Calculations on a surface Zn atom (bonded to 2 F and O, and to O of the adsorbate; 0.2 Å below the adsorbate-free surface's top heavy atom) beside intact adsorbed iPrOH on fluorinated w-ZnO(10-10), 11.9 F nm⁻² (coverage 0.75 per nm²) with HSE06 ΔSCF on r²SCAN+rVV10 geometries (remark: its lab check passed, but had no case like this; the surface is metastable, as it has a lower form; a bond of the surface opens) yield a core-level Zn 2p3/2 binding-energy shift (relative to the substrate's own line) of 0.86 eV.